First-principles data

Crystal & Symmetry & System & lab value & Method & Remark & Result \\
\hline
orthorhombic Sn$_{2}$SiGe$_{3}$ & Imm2 & (100) facet, 8.3 Å film with H-terminated surfaces & - & PBE+rVV10L & doubtful: it includes the strain energy of another functional's geometry & surface energy γ relative to the bulk crystal and gas-phase H$_{2}$ 0.445 J m-2 \\
rhombohedral Al$_{2}$O$_{3}$ & R$\bar{3}$ & (11$\bar{2}$0) facet, 9.7 Å thick film & Al2O3 (phase not stated): electron affinity = 1.35 eV & PBE+D3(BJ) & - & electron affinity 3.65 eV \\
WMoSTe3 & P3m1 & As substituting for S, 1 in 4 & - & rev-vdW-DF2 & - & substitutional energy 1.47 eV \\
tetragonal CoRuAl$_{2}$ & P4/mmm & (110) facet, 4.1 Å thick film & - & SevenNet-0 (machine-learned potential) & - & surface energy 2.20 J m-2 \\
trigonal Ta$_{5}$VC$_{6}$ & P$\bar{3}$m1 & W$_{\mathrm{Ta}}$ center (site 3 of 3), 20% W doping & - & PBE & - & lattice parameter a 3.127 Å; c-axis lattice parameter 15.21 Å; mean distance between the dopant and its 6 nearest neighbours 2.198 Å; atomic volume change ΔΩ/Ω$_{0}$ -1.143 % \\
trigonal TaWS$_{2}$Se$_{2}$ & P3m1 & neutral V$_{\mathrm{W}}$ center, calculated in a cell of 24 atoms & - & r2SCAN+rVV10 & - & N(E) within ~0.4 eV of E$_{F}$ 0.607 states/eV per atom \\
W2VMoSi8 & P-1 & - & - & PBE & - & N(E) within ~0.4 eV of E$_{F}$ 0.249 states/eV per atom \\
cubic AgSe$_{3}$ & Im$\bar{3}$m & - & - & PBEsol & - & mean atomic volume 20.4 Å³ per atom \\